According to WC, Ti4MgCd [Cmmm] (remark: doubtful: it includes the strain energy of another functional's geometry) has an energy of mixing ΔE_mix (reference states: Ti2Mg and Ti2Cd, both in space group I4/mmm) of -29.58 meV atom⁻¹.